DFT results

At the r2SCAN+rVV10 level, a neutral La interstitial in La2Pt3AuSi4 (space group P-4m2) (30-atom cell) shows a density of electronic states g(E) within roughly 0.4 eV on either side of the Fermi level of 0.335 states/eV per atom.
According to r2SCAN meta-GGA, a neutral In-on-Ag antisite (site 1 of 2) in Ag2In (space group Pnma) (24-atom cell) has a density of electronic states g(E) within roughly 0.4 eV on either side of the Fermi level of 0.294 states/eV per atom.
According to DFT (PBEsol), neutral antisite Co on the Ti sublattice (site 2 of 2) in Ti$_2$Mn$_2$Co$_2$GaAl (space group P-4m2, #115) (32-atom simulation cell) has a density of electronic states g(E) within roughly 0.4 eV on either side of the Fermi level of 1.013 states/eV per atom, a degree of spin polarisation around E$_F$ of -46.71 %, a total spin magnetic moment of the cell of 6.834 μ_B and a max. atomic spin moment m$_s$ of 1.136 μ_B.
At the optB86b-vdW level, ordered Ba0.5Sr0.5RhCoSn2 (space group Imma) shows a density of electronic states g(E) within roughly 0.4 eV on either side of the Fermi level of 0.834 states/eV per atom.
According to r2SCAN meta-GGA, a neutral Co vacancy defect (6-fold site) in Hf$_4$Co$_7$Ge$_3$Si$_3$ (space group R3m, #160) (34-atom simulation cell) has a density of electronic states g(E) within roughly 0.4 eV on either side of the Fermi level of 0.424 states/eV per atom.
At the DFT (PBEsol) level, neutral interstitial Ar in Hf$_{12}$TiAl$_3$ (space group P4/mmm, #123) (32-atom simulation cell) shows a density of electronic states g(E) within roughly 0.4 eV on either side of the Fermi level of 0.921 states/eV per atom.
At the DFT (PBEsol) level, MnCo$_4$Pd (space group P2/m, #10) shows a density of electronic states g(E) within roughly 0.4 eV on either side of the Fermi level of 1.058 states/eV per atom, a degree of spin polarisation around E$_F$ of -33.85 % and a max. atomic spin moment m$_s$ of 2.975 μ_B.
At the r2SCAN meta-GGA level, C substituting for P (site 2 of 2) in La$_6$As$_2$P$_3$S (space group P-1, #2) (1 out of 9) shows a density of electronic states g(E) within roughly 0.4 eV on either side of the Fermi level of 0.178 states/eV per atom.
At the WC level, Mg$_2$ZrPt$_3$ (space group P-3m1, #164) shows a density of electronic states g(E) within roughly 0.4 eV on either side of the Fermi level of 0.494 states/eV per atom.
According to DFT (PBEsol), ScRhCuAl (space group F-43m, #216) has a density of electronic states g(E) within roughly 0.4 eV on either side of the Fermi level of 0.546 states/eV per atom.
At the r2SCAN meta-GGA level, NbZn2Ga (space group P4/mmm) shows a density of electronic states g(E) within roughly 0.4 eV on either side of the Fermi level of 0.211 states/eV per atom.
According to DFT (PBEsol), a neutral Au vacancy in Mg4Pt2PdAu (space group R-3m) (32-atom cell) has a density of electronic states g(E) within roughly 0.4 eV on either side of the Fermi level of 0.337 states/eV per atom.
According to DFT (PBEsol), Ni3AuSb8 (space group R-3) has a density of electronic states g(E) within roughly 0.4 eV on either side of the Fermi level of 0.405 states/eV per atom.
According to r2SCAN+SOC, La substituting for Y in YNi$_3$Zn$_2$ (space group Cmmm, #65) (1 out of 6) has a density of electronic states g(E) within roughly 0.4 eV on either side of the Fermi level of 0.586 states/eV per atom.
According to v2-sregTM, a neutral Pd vacancy defect in Sc$_4$Pd$_2$Al (space group R-3m, #166) (28-atom simulation cell) has a density of electronic states g(E) within roughly 0.4 eV on either side of the Fermi level of 0.895 states/eV per atom.
According to HSE06 hybrid DFT, neutral antisite Se on the Ir sublattice in La$_8$Ir$_3$Te$_4$Se (space group R-3m, #166) (32-atom simulation cell) has a density of electronic states g(E) within roughly 0.4 eV on either side of the Fermi level of 0.505 states/eV per atom.
According to DFT (PBEsol), Ca$_2$CuAl$_3$ (space group P6$_3$/mmc, #194) has a density of electronic states g(E) within roughly 0.4 eV on either side of the Fermi level of 0.437 states/eV per atom, an isotropic shear modulus μ (Hill approximation) of 45.04 GPa, a Young's modulus (Voigt–Reuss–Hill average) of 109.2 GPa, an elastic modulus C$_{11}$ of 123.9 GPa, an elastic modulus C$_{12}$ of 34.34 GPa and an elastic modulus C$_{13}$ of 29.89 GPa.
According to r2SCAN+SOC, neutral antisite Rh on the Sn sublattice (next to 5 Ca, 2 Pd, 1 Rh and 4 Sn) in Ca$_2$RhPdSn$_4$ (space group Amm2, #38) (32-atom simulation cell) has a density of electronic states g(E) within roughly 0.4 eV on either side of the Fermi level of 0.406 states/eV per atom.
At the rev-vdW-DF2 level, NbV$_2$ (space group Fd-3m, #227) (remark: doubtful: the average over energy may be far from the value at the Fermi level itself, and can even change the other way) shows a density of electronic states g(E) within roughly 0.4 eV on either side of the Fermi level of 1.255 states/eV per atom.
According to DFT (PBEsol), Mo3Ge2Si4 (space group I4/mmm) has a density of electronic states g(E) within roughly 0.4 eV on either side of the Fermi level of 0.164 states/eV per atom, an isotropic shear modulus μ (Hill approximation) of 176.2 GPa, a Young's modulus (Voigt–Reuss–Hill average) of 411.1 GPa, an elastic modulus C$_{11}$ of 390.5 GPa, an elastic modulus C$_{12}$ of 116.8 GPa and an elastic modulus C$_{13}$ of 92.09 GPa.
According to DFT (PBEsol), Hf$_6$Zn$_5$CoN$_2$ (space group Cm, #8) (small pair separation) (remark: doubtful: the average over energy may be far from the value at the Fermi level itself, and can even change the other way) has a density of electronic states g(E) within roughly 0.4 eV on either side of the Fermi level of 0.590 states/eV per atom.
At the DFT (PBEsol) level, Te substituting for vanadium in MgV$_2$O$_4$ (space group I4$_1$/amd, #141) (1 out of 8) shows a density of electronic states g(E) within roughly 0.4 eV on either side of the Fermi level of 0.539 states/eV per atom, a degree of spin polarisation around E$_F$ of -2.80 %, a total spin magnetic moment of the cell of 1.29 μ_B and a max. atomic spin moment m$_s$ of 1.782 μ_B.
At the DFT-LDA level, La$_3$Co$_3$Sb (space group P6$_3$/m, #176) shows a density of electronic states g(E) within roughly 0.4 eV on either side of the Fermi level of 1.251 states/eV per atom, a degree of spin polarisation around E$_F$ of -44.20 % and a max. atomic spin moment m$_s$ of 1.243 μ_B.
According to TASK, Sn substituting for Ge in Ti$_4$GeN$_2$ (space group Cmcm, #63) (1 out of 6) has a density of electronic states g(E) within roughly 0.4 eV on either side of the Fermi level of 0.451 states/eV per atom.
According to r2SCAN meta-GGA, Hf substituting for Ca in Ba$_2$CaMg$_3$ (space group P4/mmm, #123) (1 out of 4) has a density of electronic states g(E) within roughly 0.4 eV on either side of the Fermi level of 0.913 states/eV per atom.
According to SOGGA, anti-CdI2-type Ti$_2$O (space group P-3m1, #164) has a density of electronic states g(E) within roughly 0.4 eV on either side of the Fermi level of 0.427 states/eV per atom.
According to DFT (PBEsol), neutral antisite Rh on the Zn sublattice (next to 4 Rh and 8 Zn) in RhCu$_2$Zn$_5$ (space group C2/m, #12) (32-atom simulation cell) has a density of electronic states g(E) within roughly 0.4 eV on either side of the Fermi level of 0.291 states/eV per atom.
At the HSE06 hybrid DFT level, Bi substituting for Nb (site 1 of 3) in Nb$_6$CN$_5$ (space group P-6m2, #187) (1 out of 24) shows a density of electronic states g(E) within roughly 0.4 eV on either side of the Fermi level of 0.215 states/eV per atom.
At the r2SCAN+rVV10 level, TiMo$_3$STe$_7$ (space group Pm, #6) shows a density of electronic states g(E) within roughly 0.4 eV on either side of the Fermi level of 0.454 states/eV per atom.
At the DFT (PBEsol) level, Pt substituting for Al in Ti2AlN (space group P63/mmc) (12.5% Pt) shows a density of electronic states g(E) within roughly 0.4 eV on either side of the Fermi level of 0.448 states/eV per atom.
According to WC, S substituting for N in V$_3$PdN (space group R-3m, #166) (1 out of 7) has a density of electronic states g(E) within roughly 0.4 eV on either side of the Fermi level of 1.027 states/eV per atom.
According to rSCAN, Mg3Zr2Ga3 (space group Pmmm) has a density of electronic states g(E) within roughly 0.4 eV on either side of the Fermi level of 0.330 states/eV per atom.